DFT results

r2SCAN run on β-Nb2C finished: plasma energy = 3.1 eV, root mean square Fermi speed = 0.39 ×10⁶ m/s, coupling weighted logarithmic mean phonon energy = 24 meV, coupling weighted root mean square phonon energy = 33 meV, lambda times mean square phonon energy = 360 meV², phonon energy below which half of lambda lies = 22 meV
r2SCAN run on orthorhombic BaPd4B (Pnma) finished: plasma energy (a) = 3.7 eV, plasma energy (b) = 2.6 eV, plasma energy (c) = 1.9 eV
PBEsol with spin–orbit coupling run on AuCd-type MoPt finished: plasma energy = 4.9 eV, root mean square Fermi speed = 0.39 ×10⁶ m/s, states of both spins at Fermi level = 0.90 per eV per atom, electron phonon coupling lambda = 0.49, transport electron phonon coupling = 0.53, phonon energy below which half of the transport coupling lies = 21 meV
r2SCAN run on orthorhombic LaMg2Ni (Cmcm) finished: plasma energy = 3.2 eV, root mean square Fermi speed = 0.36 ×10⁶ m/s, coupling weighted logarithmic mean phonon energy = 10 meV, coupling weighted root mean square phonon energy = 14 meV, lambda times mean square phonon energy = 110 meV², phonon energy below which half of lambda lies = 9.4 meV
PBEsol with spin–orbit coupling run on hexagonal Ni2SbTe2 (P63/mmc) finished: plasma energy = 3.9 eV, root mean square Fermi speed = 0.51 ×10⁶ m/s, states of both spins at Fermi level = 0.44 per eV per atom, electron phonon coupling lambda = 0.27, transport electron phonon coupling = 0.27, phonon energy below which half of the transport coupling lies = 13 meV
r2SCAN run on D022 NbPd3 (I4/mmm) finished: plasma energy = 4.5 eV, root mean square Fermi speed = 0.51 ×10⁶ m/s, states of both spins at Fermi level = 0.45 per eV per atom, electron phonon coupling lambda = 0.25, transport electron phonon coupling = 0.24, phonon energy below which half of the transport coupling lies = 18 meV
r2SCAN run on cubic Nb3Mo5 (Im-3m) finished: plasma energy = 7.8 eV, root mean square Fermi speed = 0.87 ×10⁶ m/s, states of both spins at Fermi level = 0.50 per eV per atom, electron phonon coupling lambda = 0.26, transport electron phonon coupling = 0.25, phonon energy below which half of the transport coupling lies = 25 meV
r2SCAN run on hexagonal ZrP finished: plasma energy = 3.2 eV, root mean square Fermi speed = 0.48 ×10⁶ m/s, coupling weighted logarithmic mean phonon energy = 21 meV, coupling weighted root mean square phonon energy = 27 meV, lambda times mean square phonon energy = 180 meV², phonon energy below which half of lambda lies = 20 meV
r2SCAN run on tetragonal MgAgAu2 (I4/mmm) finished: plasma energy (a) = 8.7 eV, plasma energy (c) = 8.5 eV
r2SCAN run on rhombohedral ordered ScSe0.2S0.8 (R-3m) finished: plasma energy = 4.9 eV, root mean square Fermi speed = 0.54 ×10⁶ m/s, coupling weighted logarithmic mean phonon energy = 16 meV, coupling weighted root mean square phonon energy = 19 meV, lambda times mean square phonon energy = 320 meV², phonon energy below which half of lambda lies = 16 meV
PBEsol with spin–orbit coupling run on Sc3P2Te (P63/mmc) finished: plasma energy = 3.1 eV, root mean square Fermi speed = 0.53 ×10⁶ m/s, coupling weighted logarithmic mean phonon energy = 26 meV, coupling weighted root mean square phonon energy = 30 meV, lambda times mean square phonon energy = 120 meV², phonon energy below which half of lambda lies = 27 meV
r2SCAN run on LaPtAgAl2 (P4/nmm) finished: plasma energy = 4.5 eV, root mean square Fermi speed = 0.52 ×10⁶ m/s, states of both spins at Fermi level = 0.58 per eV per atom, electron phonon coupling lambda = 0.57, transport electron phonon coupling = 0.60, phonon energy below which half of the transport coupling lies = 10 meV
r2SCAN run on D024 DyAl3 finished: plasma energy = 4.5 eV, root mean square Fermi speed = 0.80 ×10⁶ m/s, states of both spins at Fermi level = 0.23 per eV per atom, electron phonon coupling lambda = 0.23, transport electron phonon coupling = 0.23, phonon energy below which half of the transport coupling lies = 22 meV
r2SCAN run on orthorhombic LaPt (Cmcm) finished: plasma energy (a) = 5.2 eV, plasma energy (b) = 4.6 eV, plasma energy (c) = 6.1 eV
r2SCAN run on tetragonal ThNi2B2C (I4/mmm) finished: plasma energy (a) = 5.5 eV, plasma energy (c) = 4.8 eV
r2SCAN run on transjordanite (Ni2P) finished: plasma energy = 3.8 eV, root mean square Fermi speed = 0.30 ×10⁶ m/s, states of both spins at Fermi level = 0.67 per eV per atom, electron phonon coupling lambda = 0.49, transport electron phonon coupling = 0.55, phonon energy below which half of the transport coupling lies = 16 meV